Computed values

InSiTe₃ in P3̄1m, trigonal | HSE06 + SOC | intrinsic S at 600 K -75 μV/K | intrinsic S at 900 K -139 μV/K
Bi₂GeTe₄ in R3̄m, rhombohedral | r2SCAN + SOC (remark: The undoped crystal's own electrons and holes change the coefficient by 10 μV/K or more up to 10¹⁹ per cm³ at 300 K, up to 10²⁰ at 600 K and up to 10²⁰ at 900 K, and the second set's often at heavier doping and lower temperature too. Those values hang on the gap, and on giving electrons and holes the same relaxation time. r2SCAN usually makes a gap too narrow. HSE06 gives these bands a gap of 0.07 eV) | intrinsic S at 300 K 5 μV/K | intrinsic S at 600 K 67 μV/K | intrinsic S at 900 K 64 μV/K
PdPt3Se8 in R-3m | r2SCAN + SOC (remark: The undoped crystal's own electrons and holes change the coefficient by 10 μV/K or more up to 10²⁰ per cm³ at 300 K, up to 10²⁰ at 600 K and up to 10²¹ at 900 K, and the second set's often at heavier doping and lower temperature too. Those values, of which some even have their sign reversed, hang on the overlap, and on giving electrons and holes the same relaxation time. r2SCAN can close a real gap. HSE06 gives these bands a gap of 0.06 eV) | intrinsic S at 300 K -23 μV/K | intrinsic S at 600 K -33 μV/K | intrinsic S at 900 K -35 μV/K
NdTeCl in P4/nmm, tetragonal | r2SCAN + SOC (remark: The undoped crystal's own electrons and holes change the coefficient by 10 μV/K or more up to 10¹⁸ per cm³ at 600 K and up to 10¹⁹ at 900 K, and the second set's often at heavier doping and lower temperature too. Those values hang on the gap, and on giving electrons and holes the same relaxation time. r2SCAN usually makes a gap too narrow. In the DFT code and without spin-orbit coupling, HSE06 gives these bands a gap of 1.00 eV) | intrinsic S at 300 K 43 μV/K | intrinsic S at 600 K -18 μV/K | intrinsic S at 900 K -45 μV/K